Calculated properties

Calculations on the (100) surface of HfCoPt2 [I4/mmm] (3.9 Å film) with HSE06 (remark: doubtful) yield a net spin moment of 0.39 Bohr magnetons per atom. With BLYP, we obtain for the (001) surface of TaTi2O6 [P42/mnm] (4.5 Å film) a net spin moment of 0.11 Bohr magnetons per atom. With r2SCAN, we obtain for the MnCr2WO8(010) surface [Cmmm, no. 65] (9.6 Å thick) (remark: not the ground state) a net spin moment of 0.75 Bohr magnetons per atom. With r2SCAN+rVV10, we obtain for a nanosheet of NiCl2 (nickel chloride) [P63mc, no. 186] (layer count 1) a net spin moment of 0.67 Bohr magnetons per atom. With PBEsol, we obtain for ZrVAg2Ga4 [P4mm, no. 99] a net spin moment of 0.11 Bohr magnetons per atom. With HSE06, we obtain for a thin (100)-oriented layer of Fe2Pd3Ni (film thickness ca. 12 Å, Miller indices {112} in the underlying tetragonal lattice, Ru substitution at the outermost Fe positions) a net spin moment of 1.41 Bohr magnetons per atom. Calculations on a thin (100)-oriented layer of Fe2Pd8Ag (~13 Å thick, indexed on the ordered crystal's axes) with r2SCAN yield a net spin moment of 0.85 Bohr magnetons per atom. Calculations on the Cr2As(100) surface [P4/nmm, no. 129] (5.2 Å thick) with r2SCAN yield a net spin moment of 2.66 Bohr magnetons per atom. Calculations on the K2TiF5(100) surface [Immm, no. 71] (8.0 Å thick) with HSE06 yield a net spin moment of 0.12 Bohr magnetons per atom. Calculations on La2FeAlC [P4/mmm, no. 123] with r2SCAN yield a net spin moment of 0.26 Bohr magnetons per atom. With PBEsol, we obtain for a thin (100)-oriented layer of RuIr2Co (film thickness ca. 8 Å, Miller indices {110} in the underlying tetragonal lattice, Ni substitution at the outermost Ru positions) (remark: doubtful) a net spin moment of 0.03 Bohr magnetons per atom. Calculations on Fe5Co3 [Im-3m] with r2SCAN yield a net spin moment of 2.38 Bohr magnetons per atom. With TASK, we obtain for the hcp nickel(10-11) surface [P63/mmc, no. 194] (5.6 Å thick) a net spin moment of 0.79 Bohr magnetons per atom. With HISS, we obtain for the BiMnSe3(010) surface [P21/m, no. 11] (3.6 Å thick) a net spin moment of 0.80 Bohr magnetons per atom. With PBEsol+SOC, we obtain for Cu4MnTe4 [I-42m, no. 121] a net spin moment of 0.35 Bohr magnetons per atom. Calculations on FeRhPd [P4/nmm, no. 129] with HSE12 yield a net spin moment of 1.57 Bohr magnetons per atom. With LDA, we obtain for Ca4MnCoTa2O12 [P-1] a net spin moment of 0.31 Bohr magnetons per atom. Calculations on the MnSe2O5(001) surface [C2/c, no. 15] (12.7 Å thick) with r2SCAN yield a net spin moment of 0.62 Bohr magnetons per atom. With PBEsol, we obtain for the (010) surface of MgSm2IrO6 [P21/c] (8.4 Å film) a net spin moment of 0.90 Bohr magnetons per atom. With HISS, we obtain for a nanosheet of Ca2FeO3Br [P4/nmm, no. 129] (layer count 1) (remark: not the ground state) a net spin moment of 0.71 Bohr magnetons per atom. With BEEF-vdW, we obtain for a thin (100)-oriented layer of Pd7Ni5 (≈11 Å thick, Ni → Au substitution at the outermost Ni sites) a net spin moment of 0.41 Bohr magnetons per atom. With HSE06, we obtain for the K2MnHgCl6(110) surface [P-1, no. 2] (3.6 Å thick) (remark: not the ground state) a net spin moment of 0.50 Bohr magnetons per atom. With r2SCAN, we obtain for CoPt2Ni [P4/mmm, no. 123] a net spin moment of 0.93 Bohr magnetons per atom. With LDA, we obtain for the RuCoSi2(100) surface [P21, no. 4] (9.1 Å thick) a net spin moment of 0.00 Bohr magnetons per atom. With PBEsol, we obtain for NpB12 [Fm-3m] (remark: doubtful) a net spin moment of 0.24 Bohr magnetons per atom. Calculations on Mn5Si [P4/mmm, no. 123] with WC yield a net spin moment of 0.46 Bohr magnetons per atom. Calculations on Ni4CoAu2In3 [Pm, no. 6] with optB88-vdW yield a net spin moment of 0.19 Bohr magnetons per atom. With r2SCAN, we obtain for the CaIrFeGe2(100) surface [I-4m2, no. 119] (4.1 Å thick) a net spin moment of 0.55 Bohr magnetons per atom. With r2SCAN, we obtain for the Mg2Sc2MnS6(110) surface [C2/m, no. 12] (5.2 Å thick) a net spin moment of 0.45 Bohr magnetons per atom. Calculations on the cubic V4GaSe8(001) surface (15.1 Å thick) with r2SCAN+D3(BJ) yield a net spin moment of 0.49 Bohr magnetons per atom. With HISS, we obtain for a nanosheet of CrI3 (chromium triiodide) [R-3, no. 148] (2 layers thick) a net spin moment of 0.75 Bohr magnetons per atom. Calculations on the Ti3VCo4(110) surface [P4/mmm, no. 123] (6.2 Å thick) with PBEsol yield a net spin moment of 0.07 Bohr magnetons per atom.